monocalcium aluminate (P2_1/m), (010) facet by the study of adsorption in HSE06+D4 (starting from r2SCAN's structures) → ΔE_F* (HSE06+D4) 1.279 eV